At the PET-MAD-S 1.6 (machine-learned potential) level, tetragonal MgZnO2 in P4/mmm (+1.5% uniaxial deformation along [110]) shows a volume of 9.6 Å³ per atom.